DFT results

## Y4GeBiSe2 in Imma, #74, at 1.5 GPa
PET-OMat-S (machine-learned potential) results
cell volume per atom: 26.0 Å³ per atom

## Sr2RhCdN in P4/mmm, #123, same cell size and shape as Sr2RhZnN
HSE results
electronic density of states near the Fermi level (within about 0.2 eV): 0.236 states/eV per atom

## Al6NAs5 in R3, #146
GGA-PBEsol results
hole eff. mass (directional harmonic avg.): 0.393 m_e
Hill-averaged shear modulus GH: 42.41 GPa
aggregate Young's modulus Y (VRH): 108.5 GPa
C11: 145.0 GPa
C12: 58.18 GPa

## Mg2Ge5ZnO8 in P4mm, #99, at 1 GPa
B3LYP results
computed band gap: 1.79 eV

## Ta5Cr2 in C2/m, #12
r²SCAN results
electronic density of states near the Fermi level (within about 0.2 eV): 0.917 states/eV per atom
Hill-averaged shear modulus GH: 63.79 GPa
aggregate Young's modulus Y (VRH): 174.1 GPa
ν_VRH: 0.365
longitudinal wave velocity of the polycrystalline aggregate: 4.503 km/s
transverse wave speed cT in a polycrystalline solid: 2.077 km/s

## Ca2Sc2O5 in C2/m, #12
GGA-PBEsol results
me*: 0.85 m_e

## GaAl2Bi3 in P3m1
PET-OMat-S (machine-learned potential) results
cell volume per atom: 33.7 Å³ per atom

## WAlO4 in Cmmm, #65, biaxial ε∥ = -0.75%, (001) plane
r²SCAN results
computed band gap: 0.00 eV